Computed values

OFR2 predicts that monoclinic Ba2Mg2Au2Si3Ge (No. 5) (remark: doubtful: it includes the strain energy of another functional's geometry) has a BaMgAuSi2–BaMgAuGe2 mixing energy (I-4m2 endmembers as reference) of -2.480 meV atom⁻¹.